Formula & Symmetry & Case & Functional & Work function [eV] & measured \\
\hline
(010)-oriented SiC surface & Cm & film thickness 7.4 Å & PBEsol & 5.0 & SiC (alpha, P63mc): work function 4.6 eV (300 K) \\
(110)-oriented TiWN surface & I4_1md & film thickness 4.5 Å & v2-sregTM & 3.9 & - \\
(10-10)-oriented Ba2Ag surface & P-3m1 & film thickness 12.3 Å & HSE06 & 2.3 & - \\
(001)-oriented Sc4CoSb surface & C2/c & film thickness 12.6 Å & PBEsol & 3.2 & - \\
PrCoGe & P4/nmm & (100) surface, 6.1 Å film & PBEsol & 3.0 & - \\
(111)-oriented L12 TaRh3 surface & - & film thickness 17.8 Å & LDA & 5.3 & - \\
(11-20)-oriented Hf2CSe surface & R3m & film thickness 10.1 Å & PBEsol & 3.8 & - \\
(11-20)-oriented SrMgPd4Sn2 surface & R-3m & film thickness 11.3 Å & r²SCAN+D3(BJ)-ATM & 3.9 & - \\